Calculated properties

formula & symmetry & system & method & density of states within about 0.2 eV of the Fermi level [states/eV per atom] \\
\hline
VTa₂CN₂ & Amm2, orthorhombic & (010) surface, 17.8 Å thin film & rVV10 & 0.482 \\